Calculated properties

rhombohedral aluminium carbide, P substituting for C (P_C) (5-fold site), +1.5% biaxial strain in the (0001) plane, 1/12 doping; PBEsol; lattice constant a 3.389 Å; lattice constant c 25.45 Å; mean distance from the doped site to its 5 nearest neighbours 2.277 Å; change in volume per atom 2.100 %
orthorhombic PTO in Cmm2, #35, -2.4% biaxial strain in the (110) plane; PBE; lattice constant a 5.296 Å; lattice constant b 5.495 Å; lattice constant c 4.637 Å
Nb2MoSi6 in C222; r²SCAN; lattice constant a 4.716 Å; lattice constant b 8.255 Å; lattice constant c 6.533 Å
NbW in Cmme; PBE; lattice constant a 3.229 Å; lattice constant b 4.574 Å; lattice constant c 9.208 Å; density 13.52 g/cm³; mean distance to the nearest neighbour 2.760 Å; shortest distance between two atoms 2.721 Å